Calculated properties

Calculations on ZrO₂ + 3.12 at.% Zn + 3.12 at.% W (cation basis), orthorhombic Pbca, antipolar (stress-free, one quasi-random Zr30ZnWO64 cell) with GGA-PBEsol (remark: not checked against measurements) yield an energy relative to the polar o-phase (Pca2_1) of -10.5 meV per formula unit.